Computed values

crystal, space group, theory, states at Fermi level with spin-orbit coupling [per eV per atom]
monoclinic SrAu6Zn3, P21/c, DFT (r2SCAN), 0.30